Calculations on Ga1 Ni9 V2 [No. 123] with GAM yield a N(E) within ~0.4 eV of E_F of 0.977 states/eV per atom and a spin polarization ratio near the Fermi energy of 23.03 %.

Calculations on Ag7HgAl4 [C2/m] (far pair) with hybrid DFT (HSE06) yield a N(E) within ~0.4 eV of E_F of 0.218 states/eV per atom.